Calculated properties

## Ru2Ni2GeSi in P4mm
PBEsol results
basal-plane ρλ: 9.383 10⁻¹⁶ Ω m²
ρλ product along [001]: 14.44 10⁻¹⁶ Ω m²

## rhombohedral GaZn<sub>2</sub>Ge in R3m, #160
LDA results
average volume per atom: 17.1 Å^3/atom